{"formula": "Mo", "sg": "Im-3m", "case": "randomly placed Rh atoms on Mo sites, 12.0 per 100 lattice sites", "xc": "GGA-PBEsol", "typical Rh–Rh NN distance [Å]": 2.84, "typical distance d(Rh–Mo) to the closest Mo atom [Å]": 2.66, "typical Mo–Mo NN distance [Å]": 2.64}